Calculated properties

We ran r2SCAN+rVV10//rev-vdW-DF2 on the reaction H2* → 2 H* on Si-terminated Mo3Si(110) precovered with 8.9 Cl per nm² (1.35 nm² cell) (remark: the same calculation in rev-vdW-DF2 missed its lab check on clean surfaces' barriers; the saddle has no imaginary mode on a rigid slab; the saddle is mainly another motion than the bond's breaking; it binds differently on the clean surface) and found that its change in transition-state energy from the clean surface, with both energies relative to the gas is 0.60 eV.